Computed values

compound & space group & functional & V/N [Å³/atom] \\
\hline
BaSnSb & P4/nmm & r²SCAN+rVV10 & 38.4 \\
V8N (vanadium nitride) & P42/mnm & DFT-r2SCAN & 12.4 \\
SbBO4 & I41/amd & DFT-r2SCAN & 9.0 \\
Sr2AgO3 (strontium silver oxide) & Immm & DFT-r2SCAN & 15.7 \\
Cs6Ag2Br3Cl & C2/m & r²SCAN+rVV10 & 47.5 \\
Eu2TiF8 & C2/m & DFT-r2SCAN & 14.6 \\
MgZrP (magnesium zirconium phosphide) & P4/nmm & DFT-r2SCAN & 19.1 \\
Sc3FeGe3 (scandium iron germanide) & C2/m & DFT-r2SCAN & 17.9 \\